## InGaZnO4 (amorphous, low density, 4.75 g/cm³), O atom (bonded to 1 In, 1 Ga and 1 Zn; 3.60 Å from the defect) at an O vacancy holding two H (charge 0; as two H on metals; the missing O was bonded to 2 In and 1 Ga; nearest metals Ga at 1.7 Å, In at 2.0 Å, In at 2.4 Å, Ga at 3.3 Å and Zn at 3.8 Å)
r²SCAN results
remark: not checked against measurements; a learned potential made the glass; with the core hole its sign may differ
O 1s BE shift (initial state only) vs. mean O BE of the defect-free film: -0.10 eV
initial-state oxygen 1s core-electron binding energy minus that of the same atom without the defect: -0.33 eV

## tetragonal Hf0.5Zr0.5O2 in P42/nmc with Y at 6.25% of the cation sites, compensating O vacancies at 1.56% and non-compensating O vacancies at 1.56% of the O sites, zero external stress, random alloy modelled by one Hf15Zr15Y2O62 SQS
LDA results
remark: the same calculation in r2SCAN+rVV10 missed its lab check; functionals disagree widely
average clamped static dielectric constant: 39.7
ε_min^S (static, smallest principal value): 23.1
intermediate principal low-frequency dielectric constant at constant strain, ionic plus electronic: 44.4
highest principal component of the static clamped-strain permittivity: 51.6